Computed values

compound	space group	case	theory	remark	magnetic moment per atom [Bohr magnetons per atom]	observed
V3Cr6Co3C2	Imm2	-	GGA-PBE	-	0.00	-
CrMn3Ge4	R3	-3.6% uniaxial strain along [0001], other dimensions held	GGA-PBE	-	0.79	-
CdMnO2	R-3m	-2.4% biaxial strain parallel to (0001)	GGA-PBE	-	1.24	-
LaTiAl2O6	I-42m	pressure: 1.5 GPa	r²SCAN	-	0.10	-
Ba6VMn3O14	Amm2	-	r²SCAN	-	0.42	-
Li2CuF4	P21/c	-	PBE+U	-	0.14	-
CaFe2As2O8	P1	-	PBE+U	-	0.61	-
TaVSe5	I4mm	-	GGA-PBEsol	-	0.12	-
Mn2P2O7	P21/c	-	RPBE	not the ground state	0.91	-
CoPt2Ni	Cm	-	r²SCAN	-	0.88	-
Fe3CoPt3Ni5	Pmmm	-	GGA-PBEsol	-	1.25	-
CoNi3	P6_3/mmc	-	r²SCAN	-	1.02	Co0.25Ni0.75 (alloy, fcc, Fm-3m): saturation moment per atom 0.876 μB (298 K)
CaNi3Mn4O12	Im-3	-	r²SCAN	-	0.30	-
IrCo2	C2/c	-	GGA-PBE	doubtful	1.13	-
CoZnVO4	P4_122	-	PBE+U	-	0.00	-
V2SnPbH2	Pmm2	-	PW91	-	0.42	-
TiV3O8	Cmmm	-	GGA-PBEsol	-	0.25	-
DyNbS4	I-4m2	pressure: 3 GPa	GGA-PBEsol	-	0.84	-
SrCoSO	Cmcm	-	GGA-PBE	not the ground state	0.73	-
Mg4Mn6O13	I-43m	-	r²SCAN	-	1.04	-
CoFePt2Ni4	Pmmm	+0.8% biaxial strain parallel to (001)	GGA-PBE	-	1.03	-
MnTe2	Pa-3	-	GGA-PBE	-	1.07	-
Nb2Ni3Ag	R-3m	-	LDA	-	0.00	-
La5MnPb3	P6_3/mcm	-	GGA-PBE	-	0.27	-
Cs4V2O5	C2/c	-	PBE+U	-	0.00	-
Na2MnNiO3	P2_12_12_1	-	r²SCAN	-	0.00	-
MnFePd	Cm	-	GGA-PBE	-	0.00	-
B2 iron rhodium	-	-	GGA-PBEsol	-	2.11	saturation moment per atom 1.85 μB (CsCl-type, polycrystal, 52.0 at.% Rh; high-temperature ferromagnetic phase, extrapolated to 0 K, magnetization)
MnCoGe	P6_3/mmc	-2% biaxial strain parallel to (0001)	LDA	-	1.00	unstrained MnCoGe (Ni2In type, P63/mmc): saturation moment per atom 0.9 μB
Al2RuFeO6	R3	+2.25% biaxial strain parallel to (0001)	GGA-PBEsol	doubtful	0.34	-
CrTaC2	P4/mmm	-	GGA-PBE	-	0.56	-
DyNi2Si2	I4/mmm	-	AM05+U	doubtful: the cells may be in different spin or electronic states, so their differences needn't come from the stated change	1.03	-